Calculated properties

r²SCAN+U+rVV10 predicts that CsNiSbCl6 (space group No. 149) has an energy above the hull (EAH) of 77 meV per atom, a volumetric mass density of 3.01 g/cm^3 and a formation enthalpy with spin-orbit coupling of -1.268 eV per atom.